First-principles data

* P42/mnm MgF2(100) on P2/c YTaO4(010): r2SCAN+rVV10 work of separation 1.36 J/m^2, smallest cross-interface atomic separation 2.09 Å, interface dipole potential step ΔV 0.619 eV
* WSe2 bilayer: r2SCAN+rVV10 (remark: this method failed a lab check: work of separation) work of separation 0.354 J/m^2
* Pd(111) on HfO2(−111) (baddeleyite structure): r2SCAN+rVV10 (remark: this method failed a lab check: a work of adhesion's change between two substrates) work of separation 1.30 J/m^2, work of adhesion (lesser of the work of separation and twice the metal surface energy) 1.30 J/m^2, contact angle 108 deg
* hexagonal AuSn(10-11) on top of cubic NaBr(100): r2SCAN+rVV10 (remark: this method failed a lab check: work of separation) work of separation 0.357 J/m^2
* fcc Pt(111) on top of B2 HoRh(111): r2SCAN+rVV10 work of separation 4.06 J/m^2, smallest cross-interface atomic separation 2.68 Å, ΔΦ (Pt relative to HoRh) 1.87 eV
* F-43m SiC(110) on Pca21 ZrO2(110): r2SCAN+rVV10 work of separation 2.59 J/m^2, smallest cross-interface atomic separation 1.67 Å, interface dipole potential step ΔV 1.95 eV
* Fm-3m NdSe(100) on Pm-3m BaNbO3(100): r2SCAN+rVV10 work of separation 1.96 J/m^2, smallest cross-interface atomic separation 2.63 Å, ΔΦ (NdSe relative to BaNbO3) 0.289 eV
* P-3m1 TiSe2(0001) on P63/mmc Pm(0001): r2SCAN+rVV10 work of separation 2.46 J/m^2, smallest cross-interface atomic separation 2.93 Å, ΔΦ (TiSe2 relative to Pm) 2.13 eV
* P63/mmc Mg(10-11) on I4/mcm Nb5Ge3(110): r2SCAN+rVV10 work of separation 2.24 J/m^2, smallest cross-interface atomic separation 2.70 Å, ΔΦ (Mg relative to Nb5Ge3) -0.0263 eV
* rhombohedral CaCO3(0001) on top of tetragonal SrAu2O4(110): r2SCAN+rVV10 work of separation 1.37 J/m^2, smallest cross-interface atomic separation 2.09 Å, interface dipole potential step ΔV -1.45 eV
* Pa-3 CuS2(100) on Fm-3m Li2Te(111): r2SCAN+rVV10 (remark: this method failed a lab check: work of separation) work of separation 0.415 J/m^2
* P63mc PbI2(0001) [4H polytype] on I41/amd TiO2(112): r2SCAN+rVV10 work of separation 0.189 J/m^2, smallest cross-interface atomic separation 3.28 Å, interface dipole potential step ΔV -0.232 eV
* cubic ZrN(100) on top of fcc Ac(100): r2SCAN+rVV10 work of separation 1.30 J/m^2, smallest cross-interface atomic separation 2.92 Å, ΔΦ (ZrN relative to Ac) -0.565 eV
* cubic NaCl(100) on top of kesterite Cu2ZnSnS4(001), lattice match 2: r2SCAN+rVV10 work of separation 0.452 J/m^2, smallest cross-interface atomic separation 2.52 Å
* tetragonal AgIn5Se8(001) on top of cubic Ge(100): r2SCAN+rVV10 work of separation 0.503 J/m^2, smallest cross-interface atomic separation 2.60 Å, interface dipole potential step ΔV 0.180 eV
* orthorhombic LaInO3(100) on top of cubic BaSnO3(110): r2SCAN+rVV10 work of separation 2.89 J/m^2, smallest cross-interface atomic separation 2.07 Å, interface dipole potential step ΔV -0.253 eV
* hexagonal BN(0001) on top of rhombohedral MoS2(0001): r2SCAN+rVV10 work of separation 0.368 J/m^2, smallest cross-interface atomic separation 3.32 Å, interface dipole potential step ΔV -0.207 eV
* orthorhombic BaCl2(101) on top of orthorhombic PbCl2(101), lattice match 3: r2SCAN+rVV10 work of separation 0.843 J/m^2, smallest cross-interface atomic separation 2.89 Å, interface dipole potential step ΔV 0.470 eV
* Fm-3m Li2S(111) on P63mc CdS(10-10): r2SCAN+rVV10 work of separation 0.658 J/m^2, smallest cross-interface atomic separation 2.32 Å, interface dipole potential step ΔV -1.96 eV
* monoclinic MgWO4(010) on top of ε-ZnO2H2(001): r2SCAN+rVV10 work of separation 1.34 J/m^2, smallest cross-interface atomic separation 1.98 Å, interface dipole potential step ΔV -0.840 eV
* cubic SnTe(100) on top of rock-salt NaI(100): r2SCAN+rVV10 work of separation 0.392 J/m^2, smallest cross-interface atomic separation 3.27 Å, interface dipole potential step ΔV 0.382 eV
* Fd-3m TiW(100) [bcc (100)] on Pnma Co2Si(100): r2SCAN+rVV10 work of separation 5.84 J/m^2, smallest cross-interface atomic separation 2.23 Å, ΔΦ (TiW relative to Co2Si) -0.259 eV
* P63/mmc InGaO3(10-12) on P212121 Rb2S5(001): r2SCAN+rVV10 work of separation 0.699 J/m^2, smallest cross-interface atomic separation 2.63 Å, interface dipole potential step ΔV 2.50 eV
* hexagonal Co(0001) on top of zinc-blende AlSb(111)A, lattice match 3: r2SCAN+rVV10 (remark: this method failed a lab check: work of separation) work of separation 2.17 J/m^2